Simulation summary

HISS run on RbK2P (Fm-3m) finished: electron effective mass = 0.19 m_e
LAK run on Sn3S4Se2 (R3), sheet, 3 layers finished: electron effective mass = 0.37 m_e
r2SCAN meta-GGA run on ordered Ga0.125Al0.875Sb (Pmm2) finished: electron effective mass = 0.14 m_e
HLE16 run on GaAl2P2Sb (I-4m2) (remark: doubtful) finished: electron effective mass = 0.18 m_e
r2SCAN+rVV10+SOC run on Pb2CdSn2S5 (R-3m) (remark: doubtful: the gap is so narrow that the bands may be inverted) finished: electron effective mass = 0.34 m_e
HISS run on C2N2H5Cl (Cmc21), two-dimensional crystal, 1 layer finished: electron effective mass = 2.87 m_e
rVV10 run on USb2O6 (C2/m) (remark: doubtful: the result may have an error that comes from the set-up or the analysis) finished: electron effective mass = 9.16 m_e
r2SCAN meta-GGA run on MgCu2SiTeS3 (Pmn21) finished: electron effective mass = 0.26 m_e
DFT (PBEsol) run on ordered Sr0.75Ca0.25ZrO3 (Pm) finished: electron effective mass = 0.71 m_e
DFT-LDA run on BaSr2O3 (Immm) (remark: doubtful) finished: electron effective mass = 0.50 m_e
HSE06 hybrid DFT run on Sn4PtS3Se7 (Cm) (remark: doubtful: differences from other cells or methods may come from unequal k-meshes, smearings or other settings) finished: electron effective mass = 0.59 m_e
HSE06+D3 run on ordered W0.5Mo0.5S1.5Se0.5 (P2/m) (remark: doubtful) finished: electron effective mass = 0.57 m_e
HSE06 hybrid DFT run on Li2SiF6 (P321) finished: electron effective mass = 0.65 m_e
HSE06 hybrid DFT run on BaSn2O3 (Cmcm) finished: electron effective mass = 0.25 m_e
PBEsol+D3(BJ) run on InSbSe (Cm) finished: electron effective mass = 0.27 m_e
GLLB-SC run on Ca2GeS4 (Fddd) finished: electron effective mass = 0.67 m_e